Task: estimate the DFT (PBE) result for C4NbTi7 (R3m) (+2.4% biaxial strain in the (10-10) plane).
Answer: calculated bandgap 0.00 eV

Task: estimate the DFT (PBE) result for ordered Ba0.5Ca0.5ZrO3 (P4/mmm).
Answer: conduction-band effective mass 0.52 mₑ

Task: estimate the GLLB-SC result for ordered Ga0.4Al0.6Sb (Cm) (-4.5% biaxial strain in the (001) plane).
Answer: conduction-band effective mass 0.16 mₑ

Task: estimate the SCAN result for CoNiSi2 (P4/mmm) (-3.6% biaxial strain in the (100) plane).
Answer: calculated bandgap 0.00 eV

Q: What does GFN1-xTB (tight binding) give for Co3Si8V (Cmmm) (remark: without LO-TO splitting)?
A: The maximum zone-center phonon frequency (no LO-TO splitting) is 407 cm⁻¹.

Q: What does PET-MAD-S 1.6 (machine-learned potential) give for AgF2H (R-3m) (at 4 GPa)?
A: The volume is 11.4 Å^3/atom.

Task: estimate the DFT-LDA result for Ga6Se7 (P21/m) (remark: doubtful: it includes the strain energy of another functional's geometry).
Answer: ΔHf -0.44 eV/atom

Task: estimate the optB88-vdW result for 1T-HfSe2 (P-3m1) (+0.75% shear strain between [11-20] and [0001]).
Answer: lowest zone-centre optic mode frequency (negative when imaginary) 95.90 cm⁻¹

Task: estimate the DFT (PBE) result for ordered Ba0.5Sr0.5HfO3 (P4/mmm) (P4/mmm order with 67% unlike pairs).
Answer: ρ 7.709 g cm⁻³ and nearest-neighbor distance averaged over all atoms 2.261 Å

Task: estimate the MACE-MPA-0 (machine-learned potential) result for Pb3SeTe2 (P-6m2).
Answer: ΔHf -0.42 eV/atom

Task: estimate the DFT (PBEsol) result for MoSi6W2 (C222).
Answer: lattice parameter along the a axis 4.576 Å, lattice parameter b 7.933 Å, lattice parameter c 6.593 Å, ρ 8.771 g cm⁻³, nearest-neighbor distance averaged over all atoms 2.556 Å and shortest W–neighbor distance in the first coordination shell 2.571 Å

Task: estimate the DFT (PBE) result for Hf2V (P-3m1).
Answer: volume 19.7 Å^3/atom

Q: What does SevenNet-l3i5 (machine-learned potential) give for ordered Cd1.5Mg0.5SnO4 (Pm) (+1% biaxial strain in the (100) plane)?
A: The volume is 12.9 Å^3/atom.

Task: estimate the Stillinger-Weber (force field) result for ordered Cd0.5Zn0.5S0.5Se0.5 (P3m1) (+0.75% biaxial strain in the (0001) plane).
Answer: volume 24.0 Å^3/atom

Task: estimate the RPBE result for As2GaIn2P (P3m1).
Answer: volume 28.0 Å^3/atom

Task: estimate the r2SCAN meta-GGA result for a two-dimensional crystal of GeSe.
Answer: calculated smallest valence-to-conduction band gap at the same k-point 1.283 eV